Simulation summary

Ga3AsSb2 in P3m1 by r2SCAN => unit-cell edge length a 4.233 Å, c lattice constant 10.37 Å, mass density 5.445 g/cm^3, nearest-neighbor distance averaged over all atoms 2.553 Å, minimum first-shell distance around As 2.458 Å, longest As bond length in the first coordination shell 2.555 Å
BaGaN in P4/nmm by MACE-MPA-0 (machine-learned potential) (remark: without LO-TO splitting) => highest optical phonon frequency at Γ 611 cm^-1